compound, space group, system, functional, remark, result
non-crystalline Ni50Ta50, -, spin-unpolarized, r2SCAN, not checked against measurements; a learned potential made the glass, mass density 13.91 g/cm3; density of states at the Fermi level 0.83 states/(eV atom)
C_O near the a-Al2O3/a-InGaZnO4 interface, -, "d_int = 1.2 Å (in a-InGaZnO4, from interface #1)", HISS, one site in one model; one charge is only metastable; the glass itself may hold the carrier; its depth differs with its charge; the same calculation in HSE06 missed its lab check, (-1/-2) charge transition level above the VBM of amorphous InGaZnO4 4.49 eV
AlN, -, "Cl_N, neutral, Cl relaxed off-center", PBEsol, -, interatomic distance between Cl and the closest of the aluminum atoms neighboring it or its unrelaxed position 2.15 Å; stretching constant k(Cl–Al) for the nearest Al among atoms neighboring Cl or its starting site 9.4 eV/Å²; interatomic distance from Cl to each of its 2nd to 4th nearest Al among the neighbours of Cl and of its original site 2.36 Å; longitudinal spring constant between chlorine and its 2nd through 4th nearest aluminum atoms among the neighbors of its relaxed and initial positions 3.6 eV/Å²
I on S's site in free-standing monolayer 1T-SnS2, -, -, r2SCAN+rVV10, -, favoured charge state q for EF in the middle of the gap 1 e
amorphous Al2O3 surface with an OH density of 7.2 nm⁻², -, "reaction InCp → In* + C5H5* (InCp = (cyclopentadienyl)indium), 10 Pa gas pressure, 1.11 nm² cell", transition-state theory on rev-vdW-DF2//r2SCAN+rVV10, "this method missed its lab check on sticking probabilities; a higher saddle may lie on the way; one patch of a glass that a learned potential made; other bonds change too; the adsorbed molecule has a nearly broken bond; the product can fall back, so it assumes a further step that takes 1 s; the slab has a lower form; with estimated vibrations", "log10 of the net rate per site in s⁻¹ at 150 °C, ignoring competing reactions -13.6; log10 of the net rate per site in s⁻¹ at 250 °C, ignoring competing reactions -13.5; log10 of the net rate per site in s⁻¹ at 350 °C, ignoring competing reactions -13.4; log10 of the net rate per site in s⁻¹ at 450 °C, ignoring competing reactions -13.3"
a-InGaZnO (In:Ga:Zn = 2:2:1), -, "O atom (bonded to 1 In and 2 Ga; 2.80 Å from the defect) at interstitial H (charge +1; as a hydroxyl; nearest metals Ga at 2.5 Å, Ga at 2.5 Å, In at 2.6 Å, Ga at 2.7 Å and In at 3.1 Å)", HSE06 on r2SCAN geometries, such values missed their lab check; a learned potential made the glass, ¹⁷O C_Q 5.31 MHz
diamond cubic Si, Fd-3m, interstitial Cu, HSE06, a lower state may be missing; this method missed its lab check, most positive stable charge 1 e; lowest stable charge state 0.00 e
bare (100) face of TiN, -, "reaction AlHMe2 → C2H6Al* + H* (by C-H scission, on the surface's metal atoms; AlHMe2 = hydridodimethylaluminium), surface cell area 1.16 nm²", RPBE//r2SCAN+rVV10, r2SCAN+rVV10 missed its lab check on barriers, ΔE‡ (from the adsorbed state) 1.96 eV; TS energy relative to separated reactants 0.79 eV
GaN, -, "Au_i, total magnetic moment 0 μB for q = +1 and 1 μB for q = 0, metastable configuration at q = +1", r2SCAN, such energies were too low in their lab check, "vertical excitation energy from the defect level to the CBM, initial charge state 0 0.86 eV; vertical luminescence energy for valence-band hole capture, initial defect charge 0 1.50 eV"
Rh, Fm-3m, "free-standing 1.14 nm thick (100) film, 6 atomic layers, with 6.9 O atoms/nm² adsorbed in an ordered layer on the top face", RPBE on rescaled r2SCAN geometries, -, DOS at EF per conductor atom 1.61 states/(eV atom)
RhAl, Pm-3m, "free-standing 1.05 nm thick (110) film, 5 atomic layers, with 8 H atoms/nm² adsorbed in an ordered layer on the top face", r2SCAN, -, H height above the topmost atom of the film 0.99 Å; shortest H–Rh adsorbate–substrate distance 1.85 Å; shortest H–Al adsorbate–substrate distance 2.01 Å
Ta3N5, Cmcm, "Ni on Ta's site, on the 8f site with 6 N neighbours at a mean 2.09 Å", r2SCAN, -, "nearest-neighbour Ni–N distance, charge state -2 1.96 Å; displacement of Ni from the lattice site in charge state -2 0.18 Å; nearest-neighbour Ni–N distance, charge state -3 1.99 Å; displacement of Ni from the lattice site in charge state -3 0.03 Å"